crystal  system  functional  remark  largest oxygen shift from the ideal position [Å]
rutile TiO2 with 2 In for Ti and 1 W for Ti in 16 formula units  lowest arrangement found, stress-free, space group P1  r²SCAN+rVV10  not checked against measurements; the rutile cell can't hold a distortion that may lower it  0.21
TiO<sub>2</sub> in the rutile structure with Ti partially replaced by Ta and Li (3 and 1, respectively, in 16 formula units)  lowest arrangement found, stress-free, space group Cm  r²SCAN+rVV10  not checked against measurements; the rutile cell can't hold a distortion that may lower it  0.12